First-principles data

Crystal & Symmetry & Case & Functional & Remark & Result \\
\hline
Co6GeSi & P-6m2, No. 187 & - & r2SCAN meta-GGA & - & density 8.64 g/cm³; decomposition energy ΔEd (compound minus competing phases) 113 meV per atom; E_coh 4.65 eV atom⁻¹; DOS at EF 0.67 per eV per atom \\
Cs2NaGdH2F4 & P-3m1, No. 164 & - & HSE06 hybrid DFT & the magnetic order is undecided & maximum on-site magnetic moment 6.86 μ_B; μ0M 0.41 T; lowest energy among non-FM spin configurations, referenced to FM 0.0 meV per magnetic atom \\
Sn6SiO8 & P63mc, No. 186 & - & HSE06 hybrid DFT & - & calculated band gap Eg 2.54 eV \\
Ba26YO26N & P-3m1, No. 164 & - & r2SCAN0 & - & ΔEf -2.70 eV atom⁻¹ \\
Ti-Be compound TiBe3 & P63/mmc, No. 194 & - & r2SCAN meta-GGA & - & magnetic moment per atom 0.00 μB/atom \\
Mg2TaN3 & C2/c & - & r2SCAN meta-GGA & - & ΔEf -1.31 eV atom⁻¹ \\
Cu2Mo4O13 (copper molybdenum oxide) & P-1, No. 2 & nonmagnetic calculation & r2SCAN meta-GGA & - & density 4.51 g/cm³; E_coh 5.35 eV atom⁻¹ \\
Ce4Ni3N7 (cerium nickel nitride) & Immm, No. 71 & (001) facet & r2SCAN meta-GGA & on (001), next to Ce and N & EFS(H2 dissociation, adjacent fragments, r²SCAN) 0.39 eV \\